Calculated properties

[transition-state theory on optB88-vdW//r2SCAN+rVV10] amorphous SiO2 with 4.1 OH/nm², tetrakis(dimethylamido)molybdenum adsorbed, 1.45 nm² supercell, gas pressure 10 Pa (remark: not checked against measurements; one patch of a glass that a learned potential made; the slab has a lower form): base-10 logarithm of the equilibrium fractional coverage of the intact adsorbate at 250 °C, without reactions = -1.1
[transition-state theory on rev-vdW-DF2//r2SCAN+rVV10] W (110), bare, SiH2I2 adsorbed on a full inhibitor layer of aniline (bound by aniline → C6H6N* + ½ H2; 2.0 per nm²), 1.48 nm² supercell, gas pressure 10 Pa (remark: not checked against measurements; with estimated vibrations): base-10 logarithm of the equilibrium fractional coverage of the intact adsorbate at 400 °C, without reactions = 0.0
[transition-state theory on optB88-vdW//r2SCAN+rVV10] Ru (0001), bare, methoxo(methyl)bis(methylcyclopentadienyl)hafnium adsorbed on a full inhibitor layer of ethanol (bound by EtOH → C2H5O* + ½ H2; 5.7 per nm²), less one molecule per cell,, 1.57 nm² supercell, gas pressure 10 Pa (remark: not checked against measurements; with estimated vibrations): base-10 logarithm of the equilibrium fractional coverage of the intact adsorbate at 250 °C, without reactions = -7.6
[transition-state theory on r2SCAN+rVV10] Cu (111), bare, tetrakis(dimethylamido)hafnium adsorbed on a full inhibitor layer of trichloro(propyl)silane (bound by Si(nPr)Cl3 → SiC3H7Cl2* + Cl*; 2.0 per nm²), 1.48 nm² supercell, gas pressure 10 Pa (remark: not checked against measurements; with estimated vibrations): base-10 logarithm of the equilibrium fractional coverage of the intact adsorbate at 250 °C, without reactions = -9.0
[transition-state theory on rev-vdW-DF2//r2SCAN+rVV10] clean TiN(100), bis(cyclopentadienyl)ruthenium adsorbed on a full inhibitor layer of butanal (bound by butanal → C4H7O* + ½ H2; 5.6 per nm²), 1.78 nm² supercell, gas pressure 10 Pa (remark: not checked against measurements; its electronic state is in doubt; with estimated vibrations): base-10 logarithm of the equilibrium fractional coverage of the intact adsorbate at 250 °C, without reactions = -8.4
[transition-state theory on rev-vdW-DF2//r2SCAN+rVV10] amorphous Al2O3 with 7.2 OH per nm², bis(ethylcyclopentadienyl)ruthenium adsorbed on a full inhibitor layer of (dimethylamino)trimethylsilane (bound by SiMe3(NMe2) + H* → SiC3H9* + C2H7N; 2.7 per nm²), 1.11 nm² cell, gas at 10 Pa (remark: not checked against measurements; one patch of a glass that a learned potential made; the slab has a lower form; with estimated vibrations): base-10 logarithm of the equilibrium fractional coverage of the intact adsorbate at 250 °C, without reactions = -8.4
[transition-state theory on optB88-vdW//r2SCAN+rVV10] Mo (110), bare, WF6 adsorbed, 1.12 nm² supercell, gas pressure 10 Pa (remark: not checked against measurements; the adsorbed molecule has a nearly broken bond): base-10 logarithm of the equilibrium fractional coverage of the intact adsorbate at 250 °C, without reactions = 0.0
[transition-state theory on optB88-vdW//r2SCAN+rVV10] a-Si3N4 with an areal density of 4.3 per nm² for NH2 and 4.3 per nm² for NH, Mo(CO)6 adsorbed on a full inhibitor layer of 2,2,6,6-tetramethyl-3,5-heptanedione (enol) (bound by Hthd + NH2* → C11H19O2* + NH3; 1.7 per nm²), 1.16 nm² supercell, gas pressure 10 Pa (remark: not checked against measurements; one patch of a glass that a learned potential made; the slab has a lower form; with estimated vibrations): base-10 logarithm of the equilibrium fractional coverage of the intact adsorbate at 250 °C, without reactions = -7.6
[transition-state theory on ωB97M-V//r2SCAN+rVV10] amorphous HfO2 with 6.7 OH/nm², (ethylcyclopentadienyl)(pyrrolyl)ruthenium adsorbed, 1.19 nm² supercell, gas pressure 10 Pa (remark: not checked against measurements; one patch of a glass that a learned potential made): base-10 logarithm of the equilibrium fractional coverage of the intact adsorbate at 250 °C, without reactions = 0.0